First-principles data

hybrid DFT (HSE06) predicts that carbon in place of oxygen plus added hydrogen close to where amorphous Al₂O₃ meets the (001) surface of bixbyite-phase In₂O₃ (6.2 Å into the bixbyite In2O3 from interface 1) (remark: one site in one model; includes a wider rearrangement of the stack; an unsure charge correction; its depth differs with its charge; the passivant doesn't stay bonded at the defect; not checked against measurements) has a binding energy (positive if bound) relative to interstitial H 7.3 Å into the bixbyite In2O3 (Fermi level at the VBM of bixbyite In2O3) of -1.05 eV and a binding energy (positive if bound) relative to interstitial H 7.3 Å into the bixbyite In2O3 (Fermi level at mid-gap of bixbyite In2O3) of -1.05 eV.